Calculated properties

crystal  space group  method  largest longitudinal component of the piezoelectric stress tensor in any direction [C m⁻²]  effective d_33 along the optimum direction [pC/N]  max. shear d coefficient [pC/N]  magnitude of the hydrostatic piezoelectric coefficient d_h [pC/N]  max. longitudinal piezo voltage constant g [mV m/N]  highest thickness coupling coefficient k_t² [%]
rhombohedral Bi₂NiAlO₆  #146  r2SCAN+U and HSE06  2.40  12.5  20.2  15.3  46.6  11.9
Zn2TiO4  P4322  r2SCAN  0.00  0.0  0.3  0.0  0.0  0.0
hexagonal Hg₄OF₆  #186  r2SCAN  0.38  8.4  20.8  2.0  57.0  0.8
chalcopyrite GaAlAs2  I-42d  r2SCAN  0.17  1.5  2.6  0.0  14.1  0.2
α-zinc diphosphide  #96  r2SCAN  0.00  0.0  0.2  0.0  0.0  0.0
Cd4Al6O12Te  I-43m  r2SCAN  0.25  3.0  5.2  0.0  47.2  0.6
tetragonal cuprous sulfide  -  r2SCAN  0.00  0.0  1.8  0.0  0.0  0.0
monoclinic MgCdTe₂  #8  r2SCAN+rVV10 and r2SCAN  0.15  4.0  7.0  0.1  51.9  0.5
wurtzite boron monophosphide  -  r2SCAN  0.33  0.7  0.9  0.1  8.9  0.3
monoclinic Al₇BN₈  #8  r2SCAN  1.39  4.2  5.5  0.9  46.0  5.2
monoclinic BaMo₂TeO₉  -  r2SCAN  1.34  20.6  47.4  9.1  80.6  8.2
orthorhombic La₃YV₄O₁₆  #21  r2SCAN  0.01  0.3  1.1  0.0  2.6  0.0